DFT results

## an O vacancy near the interface of amorphous Al2O3 on amorphous InGaZnO4, 0.2 Å into the amorphous InGaZnO4 from interface 1, at a site bonded to 1 Al + 1 Ga + 1 Zn
HSE06 results
remark: one site in one model; one charge is only metastable; the glass itself may hold the carrier; a lower structure may be missing; this method missed its lab check
thermodynamic transition level ε(+2/+1) relative to the valence band maximum of amorphous InGaZnO4: 3.30 eV
conduction band minimum of amorphous InGaZnO4 minus the (+2/+1) charge transition level: -0.67 eV
thermodynamic transition level ε(+2/+1) relative to the valence band maximum of amorphous Al2O3: 2.91 eV
conduction band minimum of amorphous Al2O3 minus the (+2/+1) charge transition level: 2.53 eV
thermodynamic transition level ε(+2/0) relative to the valence band maximum of amorphous InGaZnO4: 2.71 eV
conduction band minimum of amorphous InGaZnO4 minus the (+2/0) charge transition level: -0.08 eV

## N replacing O near the amorphous SiO2/amorphous InGaZnO4 interface (structural model 2), 1.5 Å deep in a-InGaZnO4, measured from interface 1
TASK results
remark: one site in one model; a metastable level in HSE06; the glass itself may hold the carrier; an unsure charge correction; the same calculation in HSE06 missed its lab check
thermodynamic transition level ε(+3/+2) relative to the valence band maximum of amorphous InGaZnO4: 0.61 eV